Within r2SCAN+rVV10 with HSE06 band edges, 1L ZrS3/Ta2Se (remark: this method failed a lab check: a barrier's change between two contacts, against spectra) is found to have an electron barrier of 0.115 eV and a hole barrier of 1.909 eV.
CdZnTe2(001) with an YNi overlayer was studied in r2SCAN with HSE06 band edges (remark: this method failed its lab check), where its electron barrier equals 0.36 eV and its hole barrier equals 1.12 eV.
a LuIr2(100) contact to AlInN2(010) [wurtzite (10-10)] was studied in r2SCAN+rVV10 with HSE06 band edges (remark: this method failed a lab check: a barrier's change between two metals on one substrate), where its electron barrier equals 1.03 eV and its hole barrier equals 1.48 eV.
Within r2SCAN+rVV10 with HSE06 band edges, a Ru(0001) contact to CuGaS2(103) (remark: this method failed a lab check: a barrier's change between two metals on one substrate) is found to have an electron barrier of 0.96 eV and a hole barrier of 1.22 eV.
a Ti2AlN(0001) contact to Pd3P2S8(0001) was studied in r2SCAN+rVV10 with HSE06 band edges (remark: this method failed a lab check: a barrier's change between two metals on one substrate), where its electron barrier equals 0.99 eV and its hole barrier equals 1.53 eV.
Within r2SCAN+rVV10 with HSE06 band edges, a Bi(01-12) contact to AgTaF6(102) (remark: this method failed a lab check: a barrier's change between two metals on one substrate) is found to have an electron barrier of 3.28 eV and a hole barrier of 1.91 eV.
Within r2SCAN with HSE06 band edges, Si(111) with a LaSe overlayer (remark: this method failed its lab check) is found to have an electron barrier of 0.80 eV and a hole barrier of 0.32 eV.
Within r2SCAN with HSE06 band edges, In2AsP(001) with a Ca overlayer (remark: this method failed a lab check: a barrier's change between two contacts on one III–V crystal; this method failed a lab check: a barrier's change between two nitrides or other such compounds on Si or Ge) is found to have an electron barrier of -0.57 eV and a hole barrier of 1.32 eV.
a TaN(11-20) (P-6m2) contact to AlF3(01-12) was studied in r2SCAN+rVV10 with HSE06 band edges (remark: this method failed a lab check: a barrier's change between two metals on one substrate), where its electron barrier equals 3.33 eV and its hole barrier equals 7.41 eV.
the Fe(110)–SrO(001) (rock salt type) interface was studied in r2SCAN+rVV10 with HSE06 band edges, where its electron barrier equals 1.89 eV.
CoGa3 on AlP(001) was studied in r2SCAN with HSE06 band edges (remark: this method failed its lab check), where its electron barrier equals 0.69 eV and its hole barrier equals 1.57 eV.
AlSb(001) with a MoNi4 overlayer was studied in r2SCAN with HSE06 band edges (remark: this method failed its lab check), where its electron barrier equals 1.01 eV and its hole barrier equals 0.57 eV.
Within r2SCAN+rVV10 with HSE06 band edges, Sb(0001) on C(001) (diamond structure) is found to have an electron barrier of 4.08 eV.
InP(110) with a Pb overlayer was studied in r2SCAN with HSE06 band edges (remark: this method failed a lab check: a barrier's change between two contacts on one III–V crystal; this method failed a lab check: a barrier's change between two nitrides or other such compounds on Si or Ge), where its electron barrier equals 0.54 eV and its hole barrier equals 0.80 eV.
P4/mcc NbTe4(100) on R-3m Sr2NBr(0001) was studied in r2SCAN+rVV10 with HSE06 band edges (remark: this method failed a lab check: a barrier's change between two metals on one substrate), where its electron barrier equals 1.77 eV and its hole barrier equals 1.11 eV.
Within r2SCAN+rVV10 with HSE06 band edges, a Mo2N(001) contact to InAs(100) (remark: this method failed a lab check: a barrier's change between two metals on one substrate) is found to have an electron barrier of -0.14 eV and a hole barrier of 0.43 eV.
InGaAs2(110) with a LaSi overlayer was studied in r2SCAN with HSE06 band edges (remark: this method failed a lab check: a barrier's change between two contacts on one III–V crystal; this method failed a lab check: a barrier's change between two nitrides or other such compounds on Si or Ge), where its electron barrier equals -0.07 eV and its hole barrier equals 0.59 eV.
Pt(111) on Li2CO3(001) (zabuyelite structure) was studied in r2SCAN+rVV10 with HSE06 band edges, where its electron barrier equals 4.98 eV.
Within r2SCAN+rVV10 with HSE06 band edges, a Cu3Ge(100) contact to cubic C(111) (remark: this method failed a lab check: a barrier's change between two metals on one substrate) is found to have an electron barrier of 4.64 eV and a hole barrier of 0.66 eV.
Within r2SCAN with HSE06 band edges, PtSi on InAlAs2(110) (remark: this method failed a lab check: a barrier's change between two contacts on one III–V crystal; this method failed a lab check: a barrier's change between two nitrides or other such compounds on Si or Ge) is found to have an electron barrier of 0.54 eV and a hole barrier of 0.82 eV.
ZnTe(001) with a ScB12 overlayer was studied in r2SCAN with HSE06 band edges (remark: this method failed its lab check), where its electron barrier equals 0.99 eV and its hole barrier equals 0.97 eV.
Ge(110) with a HfN overlayer was studied in r2SCAN with HSE06 band edges (remark: this method failed its lab check), where its electron barrier equals 0.82 eV and its hole barrier equals -0.16 eV.
a HoHg(111) contact to Li2O(111) was studied in r2SCAN+rVV10 with HSE06 band edges (remark: this method failed a lab check: a barrier's change between two metals on one substrate; 4f levels left out), where its electron barrier equals 1.92 eV and its hole barrier equals 4.75 eV.
the Fe(110)–BaO-terminated BaTiO3(001) (cubic perovskite type) interface was studied in r2SCAN+rVV10 with HSE06 band edges, where its electron barrier equals 0.17 eV.